Relaxed structures from a DFT study of these cases:
- C on O's site with added H near the interface of amorphous HfO2 on amorphous InGa3Zn2O8
- C on O's site near the interface of amorphous HfO2 on amorphous InGa3Zn2O8

They can include metastable forms and reference structures, such as a clean host or a free molecule. Learned potentials proposed many of the starting structures, and made any amorphous part.

A periodic cell (CGa30HHf40In10O159Zn20, net moment 1 μB), relaxed in r2SCAN:
261
Lattice="11 0 0 0 11 0 0 0 25.96" pbc="T T T"
O 6.28 8.395 0.023
Ga 0.886 4.836 0.167
O 0.654 1.322 0.378
Ga 1.841 9.369 0.562
O 4.55 5.74 0.746
O 4.319 10.996 0.666
O 10.309 5.848 0.941
O 0.45 8.162 0.859
O 3.474 8.461 0.901
Zn 4.84 1.887 1.006
In 9.792 2.423 1.091
O 7.756 9.963 1.292
O 1.864 5.538 1.633
Zn 7.345 0.842 1.685
O 7.21 5.816 1.709
Zn 7.098 7.988 1.782
In 9.844 9.799 1.787
O 1.14 10.395 1.966
Ga 1.467 1.296 2.11
O 6.349 2.631 2.127
Zn 5.734 4.551 2.08
Ga 4.534 9.773 2.083
O 3.216 2.037 2.17
Ga 0.566 6.804 2.238
O 0.671 3.08 2.314
O 9.013 7.763 2.336
O 9.404 0.86 2.474
Ga 8.918 5.697 2.522
In 3.526 6.764 2.471
Zn 2.627 3.864 2.616
O 9.108 3.773 2.693
O 5.826 0.054 2.95
O 5.271 8.08 2.865
O 1.798 7.882 3.07
O 4.235 4.865 3.35
O 3.412 10.164 3.508
Zn 7.649 2.83 3.637
O 10.654 5.881 3.567
Zn 4.118 0.984 3.715
Ga 10.971 4.068 3.736
Ga 1.579 9.648 3.736
O 10.384 9.617 3.911
O 1.229 0.868 4.048
O 8.236 6.065 4.31
Ga 6.833 10.673 4.425
In 10.149 0.716 4.542
In 9.156 7.948 4.502
O 1.874 4.163 4.578
O 7.198 8.905 4.644
Ga 5.559 7.926 4.71
O 8.076 1.027 4.895
O 3.395 6.822 4.863
O 3.84 2.148 5.14
O 10.428 2.917 5.076
O 6.698 3.572 5.09
Ga 3.504 5.016 5.137
O 1.57 9.175 5.547
In 1.849 2.236 5.556
Ga 7.251 5.214 5.553
O 5.88 6.415 5.673
O 5.959 0.229 5.928
Ga 2.778 7.972 6.129
Zn 5.171 2.96 6.187
H 2.333 0.064 6.301
O 4.618 8.656 6.266
O 9.72 7.929 6.488
O 10.658 0.266 6.557
Zn 0.042 9.333 6.726
Ga 7.495 1.116 6.755
O 4.04 4.498 6.841
Ga 10.343 3.444 6.858
Ga 4.743 10.411 7.017
C 2.932 10.981 7.2
O 0.998 2.763 7.346
O 7.904 5.194 7.298
O 10.485 5.203 7.264
Zn 5.62 7.206 7.395
O 6.311 2.293 7.582
O 9.042 2.32 7.58
Ga 9.072 6.647 7.642
O 2.01 7.439 7.717
O 8.249 10.769 7.842
Ga 9.909 0.548 8.239
O 7.361 7.644 8.228
Zn 0.889 5.893 8.279
O 5.719 10.358 8.576
In 7.637 3.598 8.701
O 0.291 9.854 8.715
Ga 4.149 4.652 8.797
Ga 2.141 10.387 8.838
O 4.505 6.661 8.871
Ga 7.375 9.418 8.864
Zn 1.749 2.573 9.029
O 3.74 2.837 9.14
Zn 5.452 1.451 9.154
O 10.151 6.899 9.228
Ga 2.806 7.407 9.459
O 5.954 4.619 9.586
O 2.341 5.463 9.591
O 3.351 9.19 9.648
O 1.927 0.764 10.025
Ga 10.661 8.688 10.044
O 9.877 1.016 10.061
O 7.131 2.035 10.104
In 6.278 6.639 10.183
O 8.883 9.33 10.152
O 8.823 4.156 10.453
O 6.365 8.823 10.494
O 1.264 7.799 10.61
O 1.08 3.15 10.746
Ga 9.513 5.868 10.695
Ga 4.787 9.858 10.686
O 4.83 0.68 10.785
Ga 8.268 0.909 11.015
Zn 0.454 0.433 11.163
In 3.319 1.985 11.207
O 8.097 6.849 11.195
Ga 1.808 4.798 11.398
Zn 7.192 3.449 11.566
O 3.515 4.023 11.665
O 10.939 5.32 11.698
Ga 7.895 8.798 11.699
O 5.04 6.68 11.871
O 0.049 9.599 11.874
In 10.246 3.126 12.004
O 7.645 10.674 12.228
O 4.481 9.358 12.416
O 8.331 2.086 12.508
Ga 4.7 5.055 12.523
Ga 1.109 8.035 12.497
O 10.971 1.288 12.849
O 2.084 6.322 12.82
O 2.824 0.959 12.95
O 6.206 4.119 12.98
Zn 5.657 8.045 13.199
O 1.284 3.732 13.328
O 10.562 7.403 13.417
O 7.559 8.238 13.398
Zn 10.347 10.395 13.482
Zn 3.428 10.224 13.649
O 9.701 4.172 13.817
Hf 0.227 5.514 13.87
Hf 7.396 0.796 14.087
Hf 1.557 1.96 14.096
O 2.079 8.614 14.07
O 4.27 5.233 14.371
Zn 8.904 7.456 14.535
O 5.717 2.018 14.711
Hf 3.156 6.919 14.705
O 8.895 10.66 14.744
Hf 5.71 4.009 15.046
O 4.899 7.929 14.984
O 0.498 10.759 15.066
O 8.462 2.125 15.34
O 6.099 10.605 15.27
O 1.645 5.662 15.364
O 3.036 2.452 15.506
O 3.273 10.576 15.545
O 7.31 5.048 15.594
O 10.058 5.939 15.622
O 0.414 2.163 15.773
Hf 9.115 4.077 15.808
Hf 9.931 0.836 16.104
Hf 4.591 0.975 16.114
O 7.94 7.86 16.167
Hf 1.549 9.448 16.161
Hf 6.157 8.852 16.417
O 2.686 7.658 16.607
O 10.979 8.095 16.715
O 5.393 3.946 17.036
O 10.952 4.104 17.056
Hf 0.674 6.193 17.076
Hf 1.827 2.976 17.157
O 10.109 10.373 17.505
O 5.95 1.206 17.605
O 5.473 7.183 17.561
O 8.433 4.266 17.73
Hf 9.128 8.483 17.744
Hf 6.845 5.625 17.798
O 9.52 1.828 17.882
O 3.492 1.857 17.896
O 4.93 9.715 17.91
O 7.484 9.691 17.892
O 2.133 10.074 17.913
O 2.18 4.814 18.015
Hf 3.681 8.075 18.429
O 1.042 1.768 18.581
O 8.237 6.838 18.692
Hf 5.278 2.835 18.796
Hf 10.053 3.642 18.9
O 10.754 5.754 18.912
O 1.657 7.505 18.996
Hf 10.079 0.415 19.248
Hf 6.41 10.932 19.201
Hf 2.681 0.482 19.321
O 6.08 4.764 19.421
O 10.138 8.427 19.546
O 3.839 6.447 19.672
O 6.922 2.092 19.789
Hf 1.788 5.612 19.919
O 4.638 0.923 19.99
O 3.267 9.415 20.095
O 8.364 10.799 20.109
O 0.774 10.786 20.201
O 0.736 3.891 20.328
O 8.869 4.525 20.286
O 4.189 3.433 20.43
Hf 9.469 6.499 20.449
O 9.854 2.077 20.459
Hf 0.971 8.763 20.509
O 6.14 9.73 20.907
O 2.381 1.584 21.138
Hf 4.755 5.316 21.166
Hf 7.62 3.243 21.275
O 0.415 6.782 21.277
O 8.053 7.676 21.319
Hf 0.572 2.266 21.508
O 2.67 5.577 21.746
Hf 8.094 9.623 21.789
Hf 4.383 9.038 21.861
O 10.261 9.443 21.928
Hf 4.229 1.998 21.991
O 6.653 4.896 21.978
O 5.295 7.168 22.014
O 2.296 8.432 22.146
O 6.244 2.134 22.508
O 9.146 5.729 22.512
O 4.265 10.955 22.527
O 8.725 2.782 22.921
O 4.261 3.961 22.901
Hf 7.237 6.673 22.949
O 0.512 3.447 23.115
Hf 1.651 6.757 23.069
O 0.441 0.917 23.225
O 7.144 8.72 23.459
O 8.664 10.753 23.468
Hf 10.659 10.14 23.72
Hf 9.7 4.335 23.828
O 3.199 1.707 24.016
O 0.366 8.207 23.977
O 4.281 8.915 24.017
Hf 7.133 2.211 24.401
O 3.109 6.343 24.417
O 0.317 5.781 24.498
O 5.8 5.956 24.463
Hf 3.957 10.857 24.562
O 6.112 0.32 24.711
Hf 1.3 2.15 24.654
Hf 4.161 4.468 24.779
O 8.436 6.709 24.765
O 8.048 3.978 25.001
O 1.961 10.311 24.967
Hf 7.508 9.922 25.12
O 5.456 3.007 25.416
Hf 4.638 7.448 25.354
Hf 10.201 7.352 25.377
O 10.688 3.487 25.514
O 2.348 3.804 25.47
O 9.607 9.424 25.466
Zn 7.226 5.51 25.797
O 8.265 1.344 25.888

A periodic cell (CGa30HHf40In10O159Zn20, charge -1), relaxed in r2SCAN:
261
Lattice="11 0 0 0 11 0 0 0 25.96" pbc="T T T"
O 6.307 8.376 0.013
Ga 0.889 4.82 0.164
O 0.691 1.357 0.428
Ga 1.83 9.399 0.57
O 4.286 0.04 0.688
O 4.561 5.737 0.693
O 0.455 8.172 0.85
O 3.488 8.507 0.828
O 10.324 5.83 0.926
Zn 4.814 1.924 1.062
In 9.79 2.449 1.101
O 7.708 10.003 1.278
O 1.884 5.53 1.597
Zn 7.316 0.87 1.698
O 7.179 5.818 1.719
In 9.79 9.831 1.766
Zn 7.068 8.055 1.861
O 1.139 10.404 1.997
O 6.349 2.66 2.138
Ga 4.519 9.811 2.113
Ga 1.481 1.335 2.168
Zn 5.746 4.57 2.183
Ga 0.592 6.795 2.207
O 3.23 2.096 2.268
O 0.689 3.142 2.342
In 3.563 6.794 2.336
O 9.002 7.743 2.256
O 9.362 0.921 2.463
Ga 8.896 5.735 2.504
O 9.111 3.808 2.699
Zn 2.643 3.937 2.739
O 5.23 8.105 2.84
O 5.794 0.078 2.993
O 1.877 7.844 2.982
O 4.236 5.046 3.409
O 10.65 5.943 3.55
O 3.374 10.154 3.544
Zn 7.69 2.77 3.646
Ga 10.925 4.128 3.723
Ga 1.571 9.561 3.715
Zn 4.104 0.959 3.814
O 10.23 9.672 3.829
O 1.212 0.949 4.066
O 8.252 6.054 4.311
O 7.213 8.856 4.397
In 10.156 0.717 4.548
In 9.17 7.948 4.483
Ga 6.83 10.626 4.462
O 1.946 4.351 4.627
Ga 5.481 7.892 4.734
O 8.087 1.012 4.893
O 10.449 2.974 5.08
O 6.692 3.517 5.066
O 3.487 7.206 5.1
Ga 3.583 5.36 5.243
O 3.804 2.025 5.296
O 1.141 8.853 5.354
In 1.837 2.405 5.511
Ga 7.243 5.169 5.507
O 5.769 6.239 5.566
O 5.966 0.279 5.941
Zn 5.133 3.007 6.19
Ga 2.65 8.389 6.318
H 2.472 10.912 6.28
O 5.307 8.673 6.391
O 9.569 7.944 6.511
O 10.643 0.283 6.568
Zn 10.91 9.339 6.737
Ga 7.487 1.139 6.76
Ga 10.32 3.443 6.875
O 4.007 4.532 6.87
C 2.945 10.259 7.008
Ga 4.842 10.325 7.059
O 0.986 2.785 7.338
O 7.832 5.193 7.278
O 10.421 5.192 7.317
Zn 5.673 7.062 7.371
O 6.293 2.324 7.587
O 9.022 2.317 7.58
Ga 9.018 6.633 7.669
O 1.969 7.415 7.786
O 8.235 10.757 7.843
Ga 9.9 0.52 8.256
Zn 0.867 5.907 8.263
O 7.363 7.574 8.34
In 7.623 3.602 8.697
O 0.253 9.845 8.711
O 5.741 10.415 8.682
Ga 4.143 4.653 8.824
Ga 2.19 10.287 8.758
O 4.517 6.619 8.886
Ga 7.367 9.395 8.881
Zn 1.758 2.564 8.998
O 3.744 2.832 9.137
Zn 5.452 1.456 9.173
O 10.128 6.894 9.245
Ga 2.806 7.38 9.482
O 2.334 5.436 9.619
O 5.963 4.592 9.667
O 3.345 9.15 9.763
O 1.945 0.72 9.891
Ga 10.655 8.671 10.037
O 9.882 1.021 10.07
O 7.147 2.017 10.094
In 6.279 6.639 10.207
O 8.88 9.325 10.174
O 8.829 4.147 10.448
O 6.369 8.808 10.534
O 1.232 7.764 10.632
Ga 9.513 5.863 10.707
Ga 4.807 9.88 10.704
O 4.835 0.711 10.842
O 1.122 3.082 10.759
Ga 8.271 0.896 11.019
Zn 0.501 0.418 11.109
In 3.275 1.967 11.186
O 8.1 6.826 11.255
Ga 1.812 4.764 11.394
Zn 7.15 3.441 11.528
O 3.515 3.997 11.694
O 10.945 5.271 11.691
Ga 7.901 8.779 11.719
O 5.025 6.68 11.898
O 0.065 9.609 11.881
In 10.22 3.113 11.981
O 7.664 10.663 12.243
O 8.295 2.086 12.511
Ga 4.697 5.045 12.527
Ga 1.095 8.031 12.498
O 4.55 9.406 12.458
O 10.943 1.28 12.802
O 2.083 6.308 12.839
O 2.744 0.912 12.912
O 6.219 4.129 12.979
Zn 5.663 8.04 13.213
O 1.279 3.708 13.331
O 10.555 7.374 13.406
O 7.563 8.243 13.431
Zn 10.328 10.422 13.456
Zn 3.411 10.22 13.637
O 9.697 4.161 13.817
Hf 0.235 5.491 13.864
Hf 7.38 0.793 14.076
Hf 1.509 1.925 14.084
O 2.071 8.608 14.074
O 4.277 5.217 14.388
Zn 8.9 7.42 14.538
O 5.687 2.012 14.699
Hf 3.151 6.901 14.701
O 8.893 10.668 14.74
Hf 5.741 4.008 15.029
O 4.892 7.914 14.997
O 0.507 10.801 15.059
O 8.423 2.123 15.346
O 6.095 10.605 15.281
O 1.647 5.642 15.372
O 2.981 2.397 15.5
O 3.278 10.555 15.542
O 7.333 5.05 15.592
O 10.065 5.931 15.621
O 0.335 2.214 15.743
Hf 9.136 4.059 15.807
Hf 9.907 0.841 16.102
Hf 4.577 0.971 16.109
Hf 1.544 9.455 16.144
O 7.931 7.846 16.176
Hf 6.152 8.849 16.412
O 2.669 7.652 16.605
O 10.971 8.101 16.702
O 5.399 3.943 17.021
Hf 1.803 2.979 17.14
O 10.951 4.114 17.075
Hf 0.676 6.203 17.074
O 10.106 10.377 17.5
O 5.936 1.208 17.603
O 5.465 7.183 17.565
O 8.433 4.267 17.727
Hf 9.122 8.485 17.739
Hf 6.848 5.627 17.783
O 9.498 1.829 17.886
O 3.481 1.874 17.894
O 4.926 9.712 17.913
O 7.481 9.696 17.888
O 2.132 10.077 17.899
O 2.18 4.809 18.015
Hf 3.673 8.076 18.421
O 1.024 1.759 18.551
O 8.235 6.839 18.688
Hf 5.268 2.845 18.786
Hf 10.042 3.642 18.903
O 10.751 5.76 18.913
O 1.647 7.506 18.989
Hf 10.071 0.415 19.245
Hf 6.4 10.938 19.195
Hf 2.669 0.489 19.311
O 6.066 4.773 19.405
O 10.132 8.433 19.54
O 3.826 6.452 19.669
O 6.909 2.096 19.786
Hf 1.779 5.611 19.915
O 4.624 0.924 19.984
O 3.251 9.418 20.088
O 8.354 10.803 20.106
O 0.769 10.786 20.191
O 0.727 3.888 20.322
O 8.856 4.524 20.28
O 4.183 3.439 20.425
Hf 9.463 6.5 20.442
O 9.848 2.075 20.463
Hf 0.966 8.764 20.506
O 6.131 9.739 20.907
O 2.365 1.595 21.128
Hf 4.745 5.322 21.163
Hf 7.612 3.24 21.278
O 0.408 6.787 21.272
O 8.046 7.68 21.306
Hf 0.558 2.275 21.522
O 2.658 5.579 21.743
Hf 8.085 9.623 21.785
Hf 4.371 9.051 21.853
O 10.256 9.446 21.921
Hf 4.218 2.006 21.988
O 6.646 4.899 21.962
O 5.284 7.179 22.004
O 2.282 8.438 22.146
O 6.234 2.136 22.506
O 9.142 5.728 22.49
O 4.247 10.967 22.523
O 8.712 2.798 22.929
O 4.26 3.97 22.896
Hf 7.239 6.669 22.939
O 0.496 3.452 23.122
Hf 1.639 6.758 23.07
O 0.42 0.918 23.23
O 7.146 8.711 23.456
O 8.654 10.747 23.462
Hf 10.647 10.136 23.718
Hf 9.679 4.356 23.843
O 3.186 1.711 24.002
O 0.346 8.205 23.98
O 4.279 8.941 23.999
Hf 7.113 2.225 24.415
O 5.806 5.962 24.431
O 3.111 6.357 24.399
O 0.31 5.782 24.495
Hf 3.948 10.875 24.571
O 6.09 0.32 24.706
Hf 1.292 2.138 24.665
O 8.45 6.67 24.746
Hf 4.156 4.478 24.782
O 8.027 3.989 25.012
O 1.936 10.342 24.966
Hf 7.49 9.93 25.119
Hf 4.66 7.471 25.31
O 5.432 3.003 25.419
O 2.341 3.801 25.437
Hf 10.192 7.351 25.396
O 10.679 3.476 25.507
O 9.59 9.432 25.472
Zn 7.195 5.53 25.81
O 8.252 1.354 25.875

A periodic cell (CGa30HHf40In10O159Zn20, charge +3), relaxed in r2SCAN:
261
Lattice="11 0 0 0 11 0 0 0 25.96" pbc="T T T"
O 6.271 8.481 0.057
Ga 0.889 4.908 0.169
O 0.684 1.38 0.402
Ga 1.841 9.444 0.573
O 4.282 0.054 0.685
O 4.557 5.799 0.743
O 0.47 8.218 0.894
O 3.464 8.509 0.925
Zn 4.829 1.934 1.02
O 10.314 5.919 0.967
In 9.823 2.442 1.1
O 7.795 10.009 1.332
O 1.873 5.606 1.641
Zn 7.361 0.887 1.699
O 7.244 5.89 1.707
Zn 7.12 8.05 1.801
In 9.871 9.851 1.855
Zn 5.758 4.62 2.013
O 1.135 10.44 2.004
Ga 1.487 1.337 2.132
O 6.358 2.679 2.111
Ga 4.526 9.805 2.084
O 3.237 2.084 2.257
Ga 0.583 6.87 2.271
O 0.698 3.119 2.356
O 9.041 7.834 2.412
O 9.416 0.924 2.547
Ga 8.942 5.785 2.525
In 3.533 6.814 2.464
Zn 2.646 3.948 2.595
O 9.147 3.839 2.698
O 5.838 0.079 2.947
O 5.282 8.106 2.882
O 1.798 7.92 3.174
O 4.318 4.907 3.331
O 3.419 10.18 3.529
Zn 7.637 2.954 3.563
O 10.682 5.935 3.6
Zn 4.14 0.988 3.742
Ga 10.908 4.113 3.706
Ga 1.587 9.703 3.797
O 10.436 9.657 4.033
O 1.219 0.904 4.076
O 8.279 6.08 4.347
Ga 6.846 10.605 4.384
O 2.012 4.269 4.548
In 10.167 0.767 4.631
In 9.195 7.957 4.579
Ga 5.569 7.852 4.712
O 7.202 8.851 4.692
O 3.473 6.843 4.865
O 8.101 0.896 4.989
O 6.786 3.58 5.102
Ga 3.669 5.039 5.126
O 10.511 3.031 5.161
O 3.863 1.882 5.37
In 1.881 2.384 5.411
Ga 7.351 5.213 5.619
O 5.908 6.347 5.701
O 1.68 9.323 5.682
O 5.905 0.109 5.9
Zn 5.288 2.869 6.121
Ga 2.77 7.951 6.101
O 4.627 8.576 6.322
H 2.265 0.333 6.491
O 9.767 7.959 6.588
O 10.75 0.34 6.707
Ga 7.404 0.898 6.749
O 4.153 4.375 6.804
Zn 0.023 9.416 6.756
Ga 10.547 3.61 6.943
Ga 4.727 10.286 7.019
C 2.935 0.072 7.322
O 1.261 3.004 7.277
O 8.059 5.21 7.352
Zn 5.677 7.182 7.408
O 6.486 2.263 7.542
O 10.655 5.325 7.548
O 2.039 7.482 7.744
O 9.354 2.492 7.785
Ga 9.228 6.663 7.793
O 8.313 10.772 7.911
Ga 9.891 0.75 8.298
O 7.402 7.628 8.314
O 2.547 0.323 8.473
Zn 1.196 5.835 8.463
O 5.756 10.367 8.538
Zn 2.158 2.38 8.735
In 7.815 3.547 8.727
Ga 4.374 4.449 8.713
O 4.644 6.379 8.805
Ga 7.327 9.405 8.908
O 0.368 9.655 8.893
Zn 5.604 1.321 9.141
O 4.041 2.632 9.149
Ga 1.945 8.773 9.105
O 10.124 7.044 9.523
O 3.684 8.793 9.615
O 6.102 4.425 9.661
O 2.541 5.106 9.679
O 7.27 1.848 10.045
In 6.429 6.479 10.143
O 9.959 0.943 10.177
Ga 3.408 6.856 10.228
Ga 10.327 8.816 10.179
O 8.655 9.558 10.312
O 1.589 2.277 10.568
O 8.717 4.235 10.641
O 1.676 7.612 10.606
O 6.306 8.681 10.556
Ga 4.772 9.678 10.819
O 4.988 0.481 10.87
Ga 8.236 0.635 11.056
Ga 9.667 5.927 11.057
Zn 0.636 0.573 11.24
In 3.57 1.783 11.313
Ga 1.824 4.093 11.275
O 8.08 6.848 11.298
Zn 6.968 3.35 11.43
O 0.114 4.71 11.401
O 4.71 6.489 11.487
O 3.562 3.757 11.813
O 0.081 9.475 11.833
Ga 7.724 8.649 11.86
In 9.863 2.982 12.039
Ga 1.127 7.845 12.425
O 7.527 10.513 12.384
O 8.04 1.944 12.514
O 4.317 9.206 12.527
O 2.387 0.609 12.635
Ga 4.557 5.055 12.583
O 10.515 6.863 12.641
O 10.723 1.24 12.846
O 6.13 4.158 12.892
O 2.186 6.258 12.928
O 1.326 3.48 13.224
Zn 10.239 10.355 13.439
O 7.498 8.084 13.598
O 9.701 4.134 13.742
Hf 0.381 5.288 13.742
Zn 5.722 8.77 13.713
Zn 3.078 10.052 13.651
Hf 7.301 0.787 14.136
Hf 1.431 1.711 14.13
O 1.802 8.501 14.119
O 4.344 5.265 14.43
O 5.6 1.976 14.744
Zn 8.387 6.808 14.73
Hf 3.098 6.887 14.786
O 8.841 10.651 14.776
Hf 5.834 4.003 14.991
O 0.476 10.873 15.013
O 4.785 7.942 15.163
O 5.979 10.467 15.161
O 8.336 2.138 15.343
O 7.479 5.055 15.333
O 1.667 5.49 15.374
O 10.138 5.902 15.422
O 2.87 2.268 15.462
O 3.108 10.534 15.505
O 0.14 2.356 15.596
Hf 9.253 3.976 15.797
Hf 9.854 0.858 16.088
Hf 4.497 0.881 16.161
Hf 1.345 9.474 16.27
O 7.749 7.59 16.437
O 2.478 7.649 16.638
Hf 6.088 8.85 16.591
O 10.831 8.047 16.714
O 5.523 4.096 16.976
Hf 0.657 6.197 17.047
Hf 1.798 3.046 17.109
O 10.957 4.148 17.095
O 10.267 10.385 17.442
O 5.946 1.279 17.553
O 8.452 4.401 17.632
O 5.368 7.295 17.722
O 9.469 1.864 17.85
Hf 6.876 5.763 17.805
Hf 9.097 8.487 17.813
O 7.509 9.794 17.844
O 4.843 9.893 17.837
O 3.508 1.963 17.862
O 2.139 10.076 17.932
O 2.177 4.854 18.02
O 1.04 1.771 18.434
Hf 3.563 8.175 18.478
Hf 5.298 2.949 18.74
O 8.213 6.908 18.841
Hf 10.025 3.699 18.925
O 10.73 5.826 18.902
O 1.6 7.599 19.05
Hf 6.432 0.076 19.22
Hf 10.096 0.449 19.218
Hf 2.701 0.553 19.314
O 6.07 4.884 19.396
O 10.107 8.537 19.567
O 3.759 6.528 19.698
O 6.923 2.187 19.758
Hf 1.755 5.683 19.931
O 4.653 0.998 19.962
O 3.282 9.514 20.106
O 8.377 10.878 20.099
O 0.791 10.873 20.188
O 0.712 3.927 20.29
O 8.844 4.57 20.28
O 9.899 2.106 20.413
O 4.247 3.497 20.417
Hf 9.462 6.541 20.509
Hf 0.935 8.85 20.578
O 6.155 9.821 20.888
O 2.39 1.676 21.086
Hf 4.73 5.397 21.163
Hf 7.573 3.327 21.306
O 0.397 6.844 21.304
O 8.095 7.763 21.38
Hf 0.572 2.311 21.52
O 2.637 5.606 21.756
Hf 8.095 9.71 21.808
Hf 4.401 9.116 21.875
O 10.291 9.532 21.943
Hf 4.231 2.079 21.993
O 6.631 4.979 21.977
O 5.294 7.244 22.012
O 2.31 8.484 22.144
O 4.276 0.036 22.529
O 6.241 2.193 22.52
O 9.12 5.761 22.525
O 8.725 2.84 22.904
O 4.261 4.03 22.898
Hf 7.224 6.755 22.968
O 0.518 3.506 23.117
Hf 1.66 6.812 23.087
O 0.459 0.981 23.23
O 7.109 8.814 23.464
O 8.678 10.814 23.491
Hf 9.709 4.377 23.833
Hf 10.682 10.208 23.755
O 3.201 1.781 24.009
O 0.38 8.271 23.991
O 4.275 8.989 24.027
Hf 7.134 2.264 24.425
O 3.119 6.403 24.425
O 0.313 5.842 24.508
O 5.809 6.031 24.475
Hf 3.962 10.93 24.569
O 6.119 0.382 24.75
Hf 1.313 2.217 24.665
Hf 4.167 4.532 24.783
O 8.438 6.822 24.772
O 8.052 4.037 25
O 1.954 10.382 24.974
Hf 7.524 9.979 25.141
O 5.454 3.064 25.43
Hf 10.214 7.425 25.395
Hf 4.645 7.519 25.359
O 10.697 3.544 25.532
O 2.357 3.868 25.49
O 9.629 9.491 25.493
Zn 7.26 5.588 25.789
O 8.28 1.399 25.911
